Calculated properties

Formula  Symmetry  Case  Functional  Energy of substitution [eV]
trigonal Mo2Se3Te  P3m1  substitutional N on the Se site (site 3 of 3), -1.5% (0001) epitaxial strain, dopant fraction 1/12  PET-OMat-S+D3(BJ) (machine-learned potential)  1.43